| Crystal | Space group | Case | lab value | Method | Remark | Result |
|---|---|---|---|---|---|---|
| Ni–ring bond cleavage on Al-terminated NiAl(100) (Ni(cyclo[CCHCHCHCH])(CH2CHCH2)* → Ni(CH2CHCH2)* + cyclo[CCHCHCHCH]*) | - | - | - | rev-vdW-DF2 | the saddle has no imaginary mode on a rigid slab; close to its periodic image, so may depend on the cell's size | Ni–C distance in the transition state, breaking bond 2.79 Å; Q_ads^TS (Bader, net) -3.26 e; ΔE_ZPE‡ for the forward reaction -0.01 eV |
| WC | P-6m2 | WC-type structure, under a constant hydrostatic pressure of 8 GPa | WC (hexagonal, MoC type, P-6m2) at ambient pressure: a = 2.9, c = 2.831 Å | GGA-PBEsol | - | lattice constant a 2.880 Å; unit cell dimension c 2.813 Å |
| amorphous indium gallium oxide with an atomic In:Ga ratio of 1:1 | - | In atom (bonded to 5 O; 3.45 Å from the defect) at an O vacancy holding one H (charge +1; as H on metal; the missing O was bonded to 1 In and 2 Ga; nearest metals Ga at 1.9 Å, Ga at 1.9 Å, In at 2.4 Å, In at 3.4 Å and Ga at 3.5 Å) | - | HSE06 on r2SCAN geometries | such values missed their lab check, which had only other elements; a learned potential made the glass | QCC C_Q for In-115 162 MHz |
| C diffusion along the Σ13 (320)[001] symmetric tilt grain boundary in fcc Cu | - | - | - | RPBE | the same calculation in r2SCAN missed its lab check | ΔE_sub of C relative to the most stable C state there 0.22 eV; relative energy of interstitial C, referenced to the most stable C state there 0.00 eV |
| perovskite BaTiO3 with 1 La and 1 K co-substituted on the Ba site in 8 formula units | - | minimum-energy configuration among those examined, no residual stress, sp. gr. Cm | - | DD-PBE0 on r2SCAN+rVV10 geometries | not checked against measurements | theoretical electronic band gap 3.7 eV |
| clean Mo(211) surface after uptake of 1.0 Br atoms/nm² | - | reaction HBr(g) → Br(surface) + 1/2 H2(g), A = 0.97 nm² per surface cell | - | rev-vdW-DF2//r2SCAN+rVV10 | r2SCAN+rVV10 missed its lab check; r2SCAN+rVV10's magnetism here may be an artefact | ΔE_r averaged over coverage from 0 to this value -2.56 eV |
| RuO4 adsorbed on low-cristobalite SiO2(101) with a surface F density of 4.9 nm⁻² | - | associative (non-dissociative) adsorption at 0.61 nm⁻² | - | CCSD(T)-corrected RPA+rSE//r2SCAN+rVV10 | not checked against measurements | E_slab+ads − E_slab − E_ads,free -0.34 eV |
| monoclinic zirconium oxide | - | Si–C defect pair (Si_Zr–C_O), charge -1, spin 1/2, on the O site with 4 Zr at a mean 2.21 Å, about C1 symmetry, nucleus: O with 3 Zr at 2.03 to 2.13 Å, 2.71 Å from the atom with the most spin | - | r2SCAN on HSE06 geometries | this charge is never the stable one | oxygen-17 quadrupole coupling constant (QCC) -1.19 MHz; net spin within the atom's Voronoi cell 0.017 electrons |